The band of the antisymmetric stretch of H bonded to two Si (one mode per cell) at the reacting site after the step SiH2Cl* → SiH* + HCl(g) (at two bonded surface atoms (Ge-SiH2Cl and Ge-H)) on (110)-oriented silicon with hydrogen surface termination outside the reaction site (1.3 nm² cell) was studied in DFT-PBEsol (remark: not checked against measurements; the product may have lower forms), where its infrared intensity I_⊥ (per cell, field perpendicular to the surface plane) equals 52 km/mol.